We ran r2SCAN with HSE06 band edges on interstitial Ge in CdGeN2 (space group I-42d) (remark: further charges may be stable) and found that its ZPL of the conduction-band-to-defect transition (initial charge state +3) is 1.02 eV, its lattice relaxation energy for electron capture by the +3 charge state is 0.63 eV, its mean phonon energy E<sub>ph</sub> for capture of an electron by the +3 charge state is 35 meV and its classical energy barrier to non-radiative electron capture by the defect in charge state +3 is 0.06 eV.

When antisite Th on the Rb sublattice in Rb<sub>4</sub>ThMo<sub>4</sub>O<sub>16</sub> (space group C2/c, No. 15) (Wyck. 8f, x/a = 0.11, y/b = 0.25, z/c = 0.21) is calculated with r2SCAN with HSE06 band edges (remark: further charges may be stable), the zero-phonon line (ZPL) for hole capture at q = +2 is 3.61 eV, the reorganization energy for hole capture by the q = +2 defect is 1.28 eV, the mean phonon energy ħω for hole capture at q = +2 is 65 meV, the crossing-point barrier for nonradiative multiphonon hole capture by the center in charge state +2 is 1.05 eV, the PL band maximum ħω_max for radiative capture of a VBM hole in charge state +2 is 2.33 eV and the luminescence band width at 300 K for capture of a hole by the defect with charge +2 is 0.74 eV.